Simulation summary

1. Au5AgSb [P4/mmm], -3% biaxial strain in the (100) plane: r2SCAN meta-GGA atomic volume 19.4 Å³/atom
2. intermetallic WRh3 [P63/mmc, hexagonal]: RPA@r2SCAN formation energy from the elements -0.29 eV/atom
3. Hf3V3GeSi2 [P-62m]: GGA-PBEsol atomic volume 15.8 Å³/atom
4. WOCl2 [C2/m, monoclinic]: r2SCAN+rVV10 formation energy from the elements -1.52 eV/atom [measured: WOCl2 (phase not stated): formation enthalpy -648 kJ/mol, or -1.68 eV/atom (298 K)]
5. intermetallic LuCoGa5 [P4/mmm, tetragonal], +0.8% uniaxial strain along [110]: r2SCAN meta-GGA atomic volume 16.5 Å³/atom
6. intermetallic FePt3Pd3 [Cm, monoclinic]: HSE06 hybrid DFT theoretical E_gap 0.00 eV
7. intermetallic Ir3Fe3Cu2 [Cmmm, orthorhombic], -3.6% biaxial strain in the (001) plane, other dimensions held: PBEsol+DMFT highest long-lived on-site d-electron moment in the paramagnetic (PM) phase 2.115 μB, largest instantaneous d-shell magnetic moment 2.476 μB
8. potassium copper manganese chloride (KCuMnCl6) [P312, trigonal]: GGA-PBEsol (remark: doubtful; without LO-TO splitting) maximum zone-center phonon frequency (no LO-TO splitting) 299 cm⁻¹
9. Ge2SiC [R-3m, rhombohedral], at 2 GPa: r2SCAN+rVV10 lattice parameter a 3.700 Å, lattice parameter c 35.36 Å, density 4.406 g cm⁻³, avg. NN distance r_NN 2.126 Å, shortest Ge nearest-neighbour distance 1.931 Å, maximum distance from Ge to its first-shell neighbors 2.356 Å
10. PbMg2SeTe2 [Cm]: GLLB-SC theoretical E_gap 2.64 eV
11. Pt2Cd2SeTe3 [I4/mmm, tetragonal]: GGA-PBEsol density of electronic states g(E) within roughly 0.2 eV on either side of the Fermi level 0.454 states/eV per atom
12. LuVNO [P4/mmm], +3% biaxial strain in the (001) plane: GGA-PBEsol atomic volume 11.9 Å³/atom